crystal & symmetry & case & functional & remark & electron affinity [eV] \\
\hline
(010) BaSn$_{2}$Te$_{3}$ surface & #2 & t$_{film}$ = 14.0 Å & SG4 & - & 4.32 \\
BaMgF4 & Cmcm & (010) surface, 21.6 Å film & r²SCAN-L & - & 1.08 \\
(001) Cu$_{2}$ZrSSeTe surface & #12 & t$_{film}$ = 21.1 Å & PBEsol & - & 4.13 \\
Ta2RuNiSi2 & R3m & (11-20) surface, 8.1 Å film & r²SCAN+rVV10 & - & 4.42 \\
(101) Sr$_{3}$Ga$_{2}$O$_{6}$ surface & #139 & t$_{film}$ = 11.3 Å & HSE06 & - & 2.75 \\
(100) AcHO$_{2}$ surface & #4 & t$_{film}$ = 8.5 Å & r2SCAN & - & 1.11 \\
WMo4S10 & Cm & sheet, 2 layers & BEEF-vdW & doubtful & 4.58 \\
ordered GaTe$_{0.5}$S$_{0.5}$ & - & isolated sheet & r2SCAN & - & 4.07 \\
(11-20) YAlCO surface & #186 & t$_{film}$ = 6.9 Å & r2SCAN & - & 1.68 \\
HgC4N2H4Br2 & C2/m & (100) surface, 11.9 Å film & HSE12s & - & 3.41 \\
Bi2InO4F & C2/m & (010) surface, 5.1 Å film & vdW-DF-cx & - & 4.03 \\
SrCoNiP2 & I-4m2 & (100) surface, 3.8 Å film & HSE06 & doubtful & 4.47 \\